DFT results

A Cl atom (bonded to Al) of intact adsorbed AlCl3 on fluorinated monoclinic HfO2(001), with 7.6 bridging F per nm² (coverage 0.95 per nm²) was studied in HSE06 ΔSCF on r2SCAN+rVV10 geometries (remark: not checked against measurements; one of several forms of this termination; the surface is metastable, as it has a lower form), where its Cl 2p3/2 XPS chemical shift referenced to the Cl atom bonded to Al in the free AlCl₃ molecule equals -1.97 eV.